Simulation summary

SrCa3Cu (space group P21/m), (10-1) surface, ending in Ca over Ca and Sr by r2SCAN meta-GGA → outward relaxation of surface Ca atoms relative to the slab center -0.05 Å